Simulation summary

At the rev-vdW-DF2 level, Ti(NH2)Br3 adsorbed on N/Ti-terminated TiN(100) shows a d(N–H) in the adsorbate of 1.02 Å.
According to rev-vdW-DF2, MoO(NH)Cl₄ adsorbed on the Mo/N-terminated (001) surface of β-Mo₂N has a d(N–H) in the adsorbate of 1.03 Å and a d(Mo–O) in the adsorbate of 2.17 Å.